Task: estimate the r2SCAN-D4/SMD//B3LYP-D4 result for the cleavage of the Si–O bond by H$_{2}$SO$_{4}$ in water for the Si(OSiH$_{3}$)$_{2}$(OH)-OSiH$_{3}$ cluster model of SiO$_{2}$ (associative reaction path, 1 M etchant as a preformed complex, 3 added explicit waters) (remark: this method missed its lab check).
Answer: Gibbs energy of the reactant complex relative to the separated reactants (25 °C) 22.3 kJ/mol, Gibbs energy of the first transition state relative to the separated reactants (Si-O forms and H transfer, 25 °C) 64.7 kJ/mol, Gibbs energy of the intermediate relative to the separated reactants (adduct, 25 °C) 70.1 kJ/mol and Gibbs energy of the product complex relative to the separated reactants (25 °C) 39.0 kJ/mol

Q: What does ωB97X-D3(BJ) give for gaseous Zn(OH)(Me-amd) (name: (N,N'-dimethylacetamidinato)(hydroxo)zinc)?
A: The Zn-O distance is 1.804 Å, the Zn-N distance (center to ligand) is 2.020 Å, the N-Zn-N angle is 66 degrees, the smallest N-Zn-O angle is 143 degrees and the largest N-Zn-O angle is 150 degrees.

Q: What does B3LYP-D4/C-PCM give for the first intermediate in the aqueous cleavage of the Si-Sn bond of Si(OH)3-SnH3 (a cluster model of SiGeSn) by OH⁻ (3 further explicit waters, etchant at 1 mol/L, associative path; at this point: adduct)?
A: The Si-Sn distance (bond to the leaving group) is 2.624 Å.

Q: What does ωB97M-V/SMD//B3LYP-D4 give for H$_{3}$PO$_{4}$-assisted hydrolysis of the Si–N bond in the silicon nitride cluster model Si(NHSiH$_{3}$)$_{2}$F-NHSiH$_{3}$ in aqueous solution (extra explicit waters: 3, etchant: 1 M, mechanism: associative) (remark: this method missed its lab check)?
A: The Gibbs energy of the reactant complex relative to the separated reactants (25 °C) is 30.1 kJ/mol, the Gibbs energy of the first intermediate relative to the separated reactants (adduct, 25 °C) is 35.7 kJ/mol, the Gibbs energy of the second transition state relative to the separated reactants (2 H transfers, 25 °C) is 39.2 kJ/mol, the Gibbs energy of the second intermediate relative to the separated reactants (adduct, 25 °C) is 6.8 kJ/mol, the Gibbs energy of the third transition state relative to the separated reactants (H transfer, 25 °C) is 36.2 kJ/mol and the Gibbs energy of the third intermediate relative to the separated reactants (adduct, 25 °C) is 10.4 kJ/mol.

Q: What does rev-vdW-DF2 give for dichloro(tetramethylethylenediamine)cobalt adsorbed on bare Cu(111) (coverage 1.14 per nm², intact) (remark: partly dissociated, with a bond stretched by over 18%; at best metastable, as a reacted form is lower in r2SCAN+rVV10)?
A: The shortest bond from adsorbate Co to surface Cu is 2.42 Å.

Task: estimate the r²SCAN result for the point defect Li$_{Zr}$ in monoclinic zirconium oxide (N↑ − N↓ equivalent to 0 μB at q = -1 and 1 μB at q = -2) (remark: one charge is never the lowest (negative U); one vibration describes it poorly; the host also self-traps holes; from an extrapolated curve; such barriers missed their lab check, and real ones can be far lower).
Answer: classical capture barrier from the configuration-coordinate curves (hole capture at charge -2) 0.57 eV and Marcus capture barrier (hole capture at charge -2) 0.34 eV

Task: estimate the LAK on r2SCAN geometries result for a Ga atom (bonded to 4 O; 3.29 Å from the defect) at an O vacancy (charge 0; the missing O was bonded to 2 Ga and 1 Zn; nearest metals Ga at 1.4 Å, Ga at 1.6 Å, Zn at 2.2 Å, Ga at 3.3 Å and In at 3.3 Å) in low-density amorphous structure of InGaZnO$_{4}$ at 5.24 grams per cubic centimetre (remark: such values missed their lab check; a learned potential made the glass).
Answer: quadrupole coupling C_Q of ⁷¹Ga -7.9 MHz

Task: estimate the ωB97X-D3(BJ) result for gaseous WF5(NH2)⁻ (doublet, anion of: amidopentafluorotungsten).
Answer: shortest W-F distance (center to ligand) 1.885 Å, longest W-F distance (center to ligand) 1.964 Å, W-N distance 1.960 Å, smallest F-W-F angle 85 degrees, largest F-W-F angle 177 degrees and smallest F-W-N angle 88 degrees

Q: What does scalar-relativistic r2SCAN give for an isolated pair of neutral Be and S atoms (lowest electronic state found)?
A: The energy of the next electron configuration found above the lowest (0.07 Å apart) is 0.10 eV and the energy of the next electron configuration found above the lowest (0.1 Å apart) is 0.53 eV.

Task: estimate the r2SCAN-D4//ωB97X-D3(BJ) result for the gas-phase dissociative electron attachment e⁻ + SiF3(NEtMe) → SiF3 + NEtMe⁻ (remark: not checked against measurements).
Answer: thermochemical threshold energy at 0 K 3.65 eV

Q: What does HSE06 give for a nearest-neighbor Va$_{Hf}$–W$_{Hf}$ pair in monoclinic HfZrO$_{4}$ (hafnium zirconate) in No. 7 (atomically ordered alloy, global-minimum geometry for each charge state q) (remark: it may have changed its form; not checked against measurements)?
A: The change in formation energy at +2% biaxial strain in the (001) plane (charge -2, Fermi level at the valence band top) is -322 meV.

Task: estimate the r²SCAN result for a Zn atom (bonded to 3 O; to 4 O without the defect; 2.48 Å from the defect) at an O vacancy holding one H (charge +1; as H on metal; the missing O was bonded to 2 In, 1 Ga and 1 Zn; nearest metals Ga at 1.8 Å, In at 2.1 Å, Zn at 2.5 Å, In at 2.5 Å and In at 3.6 Å) in amorphous In-Ga-Zn oxide (In:Ga:Zn = 2:3:1) (remark: such values missed their lab check; a learned potential made the glass).
Answer: quadrupole coupling C_Q of ⁶⁷Zn 50.6 MHz and field-gradient asymmetry η 0.42